{"formula": "cubic Cs₂CuScI₆", "sg": "Fm-3m", "xc": "r2SCAN+rVV10 shifted to the HSE06 gap", "refractive index in the long-wavelength limit": 2.16, "electronic contribution to the dielectric constant": 4.66, "index of refraction at 589 nm": 2.30, "Abbe's number": 8.6, "energy at which direct absorption first reaches 1 per micrometre [eV]": 2.99, "computed absorption onset relative to the band gap [eV]": 0.18}
{"formula": "Cs2H2As2O7", "sg": "C2/c", "xc": "r2SCAN shifted to the HSE06 gap", "refractive index in the long-wavelength limit": 1.61, "electronic contribution to the dielectric constant": 2.61, "index of refraction at 589 nm": 1.63, "birefringence Δn at long wavelengths": 0.052, "Δn(589 nm)": 0.054, "Abbe's number": 56}
{"formula": "orthorhombic K₂TiF₅", "sg": "Pnma", "xc": "r2SCAN+U shifted to the HSE06 gap", "refractive index in the long-wavelength limit": 1.47, "electronic contribution to the dielectric constant": 2.16, "index of refraction at 589 nm": 1.48, "birefringence Δn at long wavelengths": 0.035, "Δn(589 nm)": 0.034, "Abbe's number": 65}
{"formula": "rhombohedral PbMnCl₆", "sg": "R-3m", "xc": "r2SCAN+U+rVV10 shifted to the HSE06 gap", "refractive index in the long-wavelength limit": 2.32, "electronic contribution to the dielectric constant": 5.40, "index of refraction at 589 nm": 2.89, "birefringence Δn at long wavelengths": 0.256, "Δn(589 nm)": 0.318, "energy at which direct absorption first reaches 1 per micrometre [eV]": 2.10}
{"formula": "tetragonal chromium tetrafluoride", "sg": "I4₁md", "xc": "r2SCAN+U shifted to the HSE06 gap", "refractive index in the long-wavelength limit": 1.70, "electronic contribution to the dielectric constant": 2.88, "index of refraction at 589 nm": 1.73, "birefringence Δn at long wavelengths": 0.018, "Δn(589 nm)": 0.025, "Abbe's number": 29}
{"formula": "tetragonal LiVN₂", "sg": "I-42d", "xc": "r2SCAN shifted to the HSE06 gap", "refractive index in the long-wavelength limit": 2.83, "electronic contribution to the dielectric constant": 8.01, "index of refraction at 589 nm": 3.22, "birefringence Δn at long wavelengths": 0.281, "Δn(589 nm)": 0.377, "energy at which direct absorption first reaches 1 per micrometre [eV]": 2.68}
{"formula": "triclinic Y₆MnBr₁₀", "sg": "P-1", "xc": "r2SCAN+rVV10 shifted to the HSE06 gap", "refractive index in the long-wavelength limit": 2.62, "electronic contribution to the dielectric constant": 6.88, "index of refraction at 589 nm": 2.09, "birefringence Δn at long wavelengths": 0.170, "Δn(589 nm)": 0.527, "energy at which direct absorption first reaches 1 per micrometre [eV]": 0.66}
{"formula": "CuRuO(AsO4)", "sg": "P-1", "xc": "r2SCAN shifted to the HSE06 gap", "refractive index in the long-wavelength limit": 2.92, "electronic contribution to the dielectric constant": 8.51, "index of refraction at 589 nm": 2.78, "birefringence Δn at long wavelengths": 1.038, "Δn(589 nm)": 2.415, "energy at which direct absorption first reaches 1 per micrometre [eV]": 1.54}
{"formula": "YbBr2", "sg": "Pbcn", "xc": "r2SCAN shifted to the HSE06 gap+SOC", "refractive index in the long-wavelength limit": 1.88, "electronic contribution to the dielectric constant": 3.53, "index of refraction at 589 nm": 1.96, "birefringence Δn at long wavelengths": 0.047, "Δn(589 nm)": 0.070, "energy at which direct absorption first reaches 1 per micrometre [eV]": 2.80}
{"formula": "orthorhombic silicon monotelluride", "sg": "Cmc2₁", "xc": "r2SCAN+rVV10 shifted to the HSE06 gap", "refractive index in the long-wavelength limit": 3.27, "electronic contribution to the dielectric constant": 10.7, "index of refraction at 589 nm": 3.26, "birefringence Δn at long wavelengths": 0.202, "Δn(589 nm)": 1.261, "energy at which direct absorption first reaches 1 per micrometre [eV]": 1.44}
{"formula": "tetragonal Sr₈AuAs₅", "sg": "I-4", "xc": "r2SCAN+rVV10 shifted to the HSE06 gap", "refractive index in the long-wavelength limit": 3.03, "electronic contribution to the dielectric constant": 9.19, "index of refraction at 589 nm": 3.91, "birefringence Δn at long wavelengths": 0.121, "Δn(589 nm)": 0.063, "energy at which direct absorption first reaches 1 per micrometre [eV]": 1.63}
{"formula": "orthorhombic Sr₅(BO₃)₃Br", "sg": "C222₁", "xc": "r2SCAN shifted to the HSE06 gap", "refractive index in the long-wavelength limit": 1.71, "electronic contribution to the dielectric constant": 2.94, "index of refraction at 589 nm": 1.73, "birefringence Δn at long wavelengths": 0.011, "Δn(589 nm)": 0.011, "Abbe's number": 57}
{"formula": "tavorite-type NaFe(SO₄)F", "xc": "r2SCAN+U shifted to the HSE06 gap", "refractive index in the long-wavelength limit": 1.61, "electronic contribution to the dielectric constant": 2.58, "index of refraction at 589 nm": 1.62, "birefringence Δn at long wavelengths": 0.014, "Δn(589 nm)": 0.015, "Abbe's number": 65}
{"formula": "rhombohedral Rb₄CeAc₃O₈", "sg": "R-3m", "xc": "r2SCAN+U shifted to the HSE06 gap", "refractive index in the long-wavelength limit": 1.82, "electronic contribution to the dielectric constant": 3.31, "index of refraction at 589 nm": 1.85, "birefringence Δn at long wavelengths": 0.064, "Δn(589 nm)": 0.068, "energy at which direct absorption first reaches 1 per micrometre [eV]": 4.14}
{"formula": "triclinic C₁₄H₁₅ClN₄O", "sg": "P-1", "xc": "r2SCAN+rVV10 shifted to the HSE06 gap", "refractive index in the long-wavelength limit": 1.79, "electronic contribution to the dielectric constant": 3.19, "index of refraction at 589 nm": 1.84, "birefringence Δn at long wavelengths": 0.273, "Δn(589 nm)": 0.325, "Abbe's number": 18}
{"formula": "orthorhombic Y₂(CN₂)NBr", "sg": "Cmmm", "xc": "r2SCAN shifted to the HSE06 gap", "refractive index in the long-wavelength limit": 2.18, "electronic contribution to the dielectric constant": 4.76, "index of refraction at 589 nm": 2.25, "birefringence Δn at long wavelengths": 0.141, "Δn(589 nm)": 0.155, "Abbe's number": 22}
{"formula": "V3AsO9", "sg": "Cc", "xc": "r2SCAN shifted to the HSE06 gap", "refractive index in the long-wavelength limit": 1.93, "electronic contribution to the dielectric constant": 3.73, "index of refraction at 589 nm": 2.01, "birefringence Δn at long wavelengths": 0.039, "Δn(589 nm)": 0.049, "Abbe's number": 15}
{"formula": "monoclinic C₁₃H₁₉NO₂", "sg": "Cc", "xc": "r2SCAN+rVV10 shifted to the HSE06 gap", "refractive index in the long-wavelength limit": 1.69, "electronic contribution to the dielectric constant": 2.87, "index of refraction at 589 nm": 1.72, "birefringence Δn at long wavelengths": 0.122, "Δn(589 nm)": 0.139, "Abbe's number": 32}
{"formula": "C14H8N2", "sg": "P21/c", "xc": "r2SCAN+rVV10 shifted to the HSE06 gap", "refractive index in the long-wavelength limit": 2.09, "electronic contribution to the dielectric constant": 4.38, "index of refraction at 589 nm": 2.30, "birefringence Δn at long wavelengths": 0.806, "Δn(589 nm)": 1.090, "Abbe's number": 5.4}
{"formula": "triclinic C₁₀H₈Cl₃NOS", "sg": "P-1", "xc": "r2SCAN+rVV10 shifted to the HSE06 gap", "refractive index in the long-wavelength limit": 1.78, "electronic contribution to the dielectric constant": 3.16, "index of refraction at 589 nm": 1.81, "birefringence Δn at long wavelengths": 0.240, "Δn(589 nm)": 0.263, "Abbe's number": 30}
{"formula": "triclinic NaPb₂AlF₈", "sg": "P-1", "xc": "r2SCAN shifted to the HSE06 gap", "refractive index in the long-wavelength limit": 1.60, "electronic contribution to the dielectric constant": 2.54, "index of refraction at 589 nm": 1.62, "birefringence Δn at long wavelengths": 0.043, "Δn(589 nm)": 0.045, "Abbe's number": 43}
{"formula": "melilite-type Ca₂BeSi₂O₇", "xc": "r2SCAN shifted to the HSE06 gap", "refractive index in the long-wavelength limit": 1.66, "electronic contribution to the dielectric constant": 2.77, "index of refraction at 589 nm": 1.68, "birefringence Δn at long wavelengths": 0.019, "Δn(589 nm)": 0.019, "Abbe's number": 72, "measured": "refractive index 1.664 (gugiaite, at 589 nm, single value)"}
{"formula": "monoclinic K₂Al(CO₃)(PO₄)", "sg": "P2₁/m", "xc": "r2SCAN shifted to the HSE06 gap", "refractive index in the long-wavelength limit": 1.53, "electronic contribution to the dielectric constant": 2.33, "index of refraction at 589 nm": 1.54, "birefringence Δn at long wavelengths": 0.065, "Δn(589 nm)": 0.068, "Abbe's number": 80}
{"formula": "Ca(AsF6)2", "sg": "I-42d", "xc": "r2SCAN shifted to the HSE06 gap", "refractive index in the long-wavelength limit": 1.36, "electronic contribution to the dielectric constant": 1.85, "index of refraction at 589 nm": 1.37, "birefringence Δn at long wavelengths": 0.010, "Δn(589 nm)": 0.010, "Abbe's number": 100}